Computed values

* bulk GaP (F-43m) in which 3.12% of the phosphorus sites are occupied by germanium (impurity density 7.7×10²⁰ cm⁻³), periodic dopants in charge state q = 0, undoped lattice parameters from r2SCAN, w/o SOC: LAK on r2SCAN geometries (remark: not checked against measurements) E_V − E_F (undoped host with the same number of holes in jellium) 0.207 eV
* aqueous-phase Si–H bond rupture in the hydrogen-rich nitride or polysilazane model SiH2(NH2)–H induced by HF2⁻, 1 M etchant, 3 more waters treated explicitly, associative channel: ωB97M-V/C-PCM//B3LYP-D4 (remark: this method missed its lab check) ΔG of the reactant complex vs. separated reactants (25 °C) 43.8 kJ mol⁻¹, G(TS1) − G(separated reactants) for Si–F formation at 25 °C 50.0 kJ mol⁻¹, ΔG of the first intermediate (adduct) vs. separated reactants at 25 °C -24.4 kJ mol⁻¹, G(TS2) − ΣG(isolated reactants) for the Si–F bond-forming step at 25 °C 10.9 kJ mol⁻¹, ΔG of the second intermediate vs. separated reactants (adduct, 25 °C) -9.7 kJ mol⁻¹, ΔG‡ for Si-H bond cleavage via TS3 measured from the separated reactants at 25 °C 38.1 kJ mol⁻¹
* ordered Mg0.5Zn0.5Se (No. 115), O-for-Se substitution, chemically ordered alloy, elemental reservoirs (Δμ_i = 0 for all species): HSE06 hybrid DFT (remark: not checked against measurements) defect formation energy E^f for a mid-gap Fermi level -1.08 eV, equilibrium charge state for a mid-gap Fermi level 0.00 e, formation energy E_f of the defect with charge 0 for a Fermi level at the top of the valence band -1.08 eV
* OH-terminated m-ZrO2(-111) (4.5 bridging OH nm⁻²), surface Zr atom (bonded to 6 O, and to F of the adsorbate; 1.6 Å below the adsorbate-free surface's top heavy atom) beside intact adsorbed SF6, surface coverage 0.75 nm⁻²: r2SCAN ΔSCF on r2SCAN+rVV10 geometries (remark: its lab check passed, but had no case like this; less sure for a transition metal in a compound) Zr 3d5/2 chemical shift referenced to the substrate's own Zr 3d5/2 line -0.21 eV, Zr 3d5/2 initial-state shift vs. the substrate line -0.32 eV, final-state contribution to the Zr 3d5/2 core-level shift relative to the substrate peak 0.11 eV